First-principles data

perovskite BaTiO3 with 1 Ti for Ba and 1 Ba vacancy in 8 formula units, lowest arrangement found, stress-free / HSE06 on r²SCAN+rVV10 geometries (remark: not checked against measurements) / energy relative to 0.75 perovskite BaTiO3 + 0.375 rutile TiO2: 307.9 meV per formula unit